When TaHfN (1 0 0) in P4/nmm, #129 (4.9 Å thick film) is calculated with MACE-MPA-0 (machine-learned potential), the surface energy γ is 2.25 J m-2.

We ran SevenNet-l3i5 (machine-learned potential) on the neutral F interstitial (F_i) in sodium peroxide (NaO) in Cmce, #64 (in the oxygen-rich limit, using a cell of 32 atoms) and found that its formation energy is -3.10 eV.

When Ga4Fe6Si3Ge5 in Amm2, #38 is calculated with SevenNet-0 (machine-learned potential), the highest Γ-point phonon frequency of the simulation cell is 336.6 cm-1 and the energy of mixing ΔE_mix (reference states: Fe3Ga2Si4 and Fe3Ga2Ge4, both in space group Cmcm) is -2.168 meV/atom.

When a (110) film of CaSc4Pd5 (about 9 Å thick (on the ordered crystal's own axes), with La for the outermost Ca) is calculated with r2SCAN meta-GGA, the work function is 3.29 eV.

We ran HSE06 hybrid DFT on a Zr-on-Nb substitution (Zr_Nb) in ordered Ta0.5Nb0.5W in F-43m, #216 (sublattice concentration 1/8) and found that its density of states N(E) averaged over approximately EF ± 0.4 eV is 0.636 states/eV per atom.

When a neutral Ga vacancy defect (Vac_Ga) (site 4 of 6) in Al2Ga6NP7 in Pm, #6 (supercell size: 32 atoms) is calculated with HSE06 hybrid DFT, the calculated energy gap between occupied and unoccupied states is 0.000 eV and the maximum site-projected spin moment is 0.695 Bohr magnetons.

We ran r2SCAN meta-GGA on a neutral O interstitial in TaPd6Al in P4/mmm (32-atom cell) and found that its largest host-atom relaxation distance is 0.421 Å.

When a Mg-on-Zn substitution (Mg_Zn) (6-fold site) in Zn3Ti3N in Fd-3m, #227 (sublattice concentration 1/12) is calculated with r2SCAN meta-GGA, the density of states N(E) averaged over approximately EF ± 0.4 eV is 0.694 states/eV per atom.

When a neutral Ru antisite on the Mg site (Ru_Mg) (10-fold site) in Ru2Y4Mg3 in P2/m, #10 (36-atom supercell, referenced to the pure elements) is calculated with GGA-PBEsol, the formation energy is 0.41 eV.

We ran BLYP on TiWO4 (1 1 0) in Pmc2_1, #26 (7.2 Å thick film) and found that its electron affinity (EA) is 4.30 eV.

When a P-on-Sb substitution (P_Sb) (site 1 of 5) in Al2Ga5As2Sb5 in P1, #1 (sublattice concentration 1/10) is calculated with PBEsol+D3(BJ), the calculated energy gap between occupied and unoccupied states is 0.079 eV.

We ran TASK on a Mo-on-Te substitution (Mo_Te) in alpha-tellurium dioxide (25% Mo doping) and found that its calculated energy gap between occupied and unoccupied states is 0.264 eV.

We ran r²SCAN+rVV10 on α-tin (3 1 1) (5.9 Å film with H-terminated surfaces) and found that its electron affinity (EA) is 3.58 eV.

When a P-on-O substitution (P_O) in a sheet of TlMoOCl4 (sublattice concentration 1/4) is calculated with HSE03, the valence band maximum below the vacuum level is 7.20 eV.

We ran MACE-MPA-0 (machine-learned potential) on scandium oxyorthosilicate (Sc2SiO5) in I4_1/amd, #141 and found that its formation enthalpy is -3.42 eV/atom.

We ran r²SCAN+D3(BJ)-ATM on an Ag-on-Hg substitution (Ag_Hg) in Zn2HgS2Se in P3m1, #156 (sublattice concentration 1/4) and found that its substitution energy is 0.72 eV.